Simulation summary

Calculations on the CoNi3Cu2(110) surface (space group #99) (thickness t = 5.2 Å) with DFT-LDA (remark: doubtful) yield a density of electronic states g(E) within roughly 0.2 eV on either side of the Fermi level of 1.551 states/eV per atom and a spin polarisation near the Fermi level of -73.24 %. With PBEsol+DMFT, we obtain for BaPd2SnSb (space group #11) a calculated energy band gap of 0.0 eV. Calculations on neutral Zr(i) in HfZr2TaSe8 (space group #12) (simulation box of 24 atoms) with r2SCAN+D3(BJ) yield a maximum host-atom displacement of 0.356 Å. With r2SCAN meta-GGA, we obtain for Pb substituting for Ag in Mg8LaAg4 (space group I4/mmm) (6.25% Pb) a density of electronic states g(E) within roughly 0.4 eV on either side of the Fermi level of 0.481 states/eV per atom. Calculations on W(In) in yttrium indium oxide (YInO3) (space group #185) (1/6 substitution) with r2SCAN+D3(BJ)-ATM yield a substitution energy of 1.2 eV. Calculations on the Ag8Cu(100) surface (space group #2) (thickness t = 9.4 Å) with r2SCAN+SOC yield a work function Φ of 4.1 eV. With PET-OMat-S (machine-learned potential), we obtain for Ta2WO6 (space group #136) (remark: doubtful: it relaxed to a cell whose proportions differ from the given one's by over 8%) a single-crystal elastic constant C44 of 69.80 GPa and a Poisson's ratio from the Hill-averaged bulk and shear moduli of 0.361. With HISS, we obtain for neutral Mg(Sc) in MgSc2In (space group #225) (simulation box of 32 atoms) a density of electronic states g(E) within roughly 0.4 eV on either side of the Fermi level of 0.565 states/eV per atom. Calculations on a thin film exposing the (110) face of Ti2MoMn3 (approximately 8 Å thick) with r2SCAN meta-GGA (remark: doubtful) yield a calculated energy band gap of 0.0 eV. With r2SCAN meta-GGA, we obtain for the (100) surface of CoMnS3 (space group P21/m) (17.0 Å film) a net spin moment of 0.8 μB/atom. With DFT (PBEsol), we obtain for the Ge5Si(110) surface (space group #12) (H-passivated thin film, t = 7.6 Å) an excess energy per unit surface area vs. the bulk and free H2 molecules of 0.369 J/m2. With HSE06+D3(BJ), we obtain for Al(Mo) in MoVS2Se2 (space group #187) (1/4 substitution) a net μ_spin per cell of 7.458 μ_B and a largest single-site spin moment (m_max) of 1.236 μ_B.